crystal; symmetry; case; method; remark; perpendicular strain ε_⊥ along the (001) normal [%]
La2O2Se; I4/mmm; +1% biaxial strain in the (001) plane; DFT-r2SCAN; -; -0.640
GeSi2; I41/amd; +1.6% biaxial strain in the (001) plane; DFT-r2SCAN; -; -1.131
ordered Sn0.5Si0.5O2; I-4; (001) biaxial strain, ε = +4.5%; DFT-HSE06; -; -3.489
Cl4 Fr2 I2 Mn1; I4/mmm; (001) biaxial strain, ε = +0.5%; DFT-r2SCAN; -; -1.221
Cd4 Co1; I4/m; (001) biaxial strain, ε = +1.5%; DFT-PBEsol; -; -1.304
FeCd2Ag; P4/mmm; +1% biaxial strain in the (001) plane; DFT-PBEsol; doubtful; -1.541
Al6 Cu2 Pt3 Rh1; I4mm; (001) biaxial strain, ε = +1%; DFT-r2SCAN; -; -1.160
Si5C; I-4m2; +1.5% biaxial strain in the (001) plane; DFT-r2SCAN; -; -1.032
scheelite-type BaWO4; I41/a; -1% biaxial strain in the (001) plane; DFT-r2SCAN; -; 1.056
Co1 Ta2; I4/mcm; (001) biaxial strain, ε = -3%; DFT-r2SCAN; -; 2.354
GaAlN2; P4/nmm; -0.8% biaxial strain in the (001) plane; DFT-r2SCAN; -; 0.702
VAu4; I4/mmm; +1.5% biaxial strain in the (001) plane; DFT-r2SCAN; -; -2.284
Al1 Cu2 Ni2; I4/mmm; (001) biaxial strain, ε = +1%; DFT-r2SCAN; -; -1.642
Ga2 N1 P1; P4/mmm; (001) biaxial strain, ε = +2.4%; DFT-r2SCAN; -; -1.413
Cd1 I4 Li2; P-42m; (001) biaxial strain, ε = -1.2%; DFT-r2SCAN; -; 1.507